At the DFT-HSE06 level, Ge2SbTe2Se (space group Pm) (remark: doubtful: it includes the strain energy of another functional's geometry) shows an alloy formation enthalpy from the P21/m parent compounds Ge2SbSe3 and Ge2SbTe3 of 6.205 meV per atom.